DFT results

MgO in Fm-3m by DFT-PBE -> longitudinal speed of sound in a polycrystal 9.456 km/s, transverse speed of sound in a polycrystal 5.859 km/s, elastic Debye temperature 905.8 K; vs expt.: longitudinal speed of sound 9.5 km/s (298 K), transverse speed of sound 6.01 km/s (periclase), Debye temperature 940 K (from elastic constants, low-temperature limit)